Computed values

* Sr3MoO6 (P1): DFT-HSE06 theoretical minimum vertical gap between the valence and conduction bands 3.67 eV
* cubic Li₆MgTe₄ (Fd3̄m): r²SCAN+rVV10 theoretical minimum vertical gap between the valence and conduction bands 0.98 eV